First-principles data

| compound | space group | theory | result | observed |
|---|---|---|---|---|
| orthorhombic intermetallic CuAlSn₂ | Imm2, orthorhombic | r²SCAN | mass density 5.46 g/cm^3; E_compound − E_competing phases 258 meV/atom; cohesive energy per atom 3.36 eV per atom; density of states at the Fermi energy 0.16 per eV per atom | - |
| rhombohedral rhodium titanium nitride RhTi₄N₃ | R-3m, rhombohedral | r²SCAN | net spin moment 0.0 μB per atom | - |
| Mo3Fe2C | P4132 | r²SCAN | bulk modulus 238 GPa | - |
| Fe3O4 | Cc | r²SCAN+U | J_s 0.00 T; energetic preference for ferromagnetism over the lowest-lying alternative ordering -164 meV per magnetic atom | Fe3O4 (spinel, Fd-3m): saturation magnetisation 0.6 T (293 K) |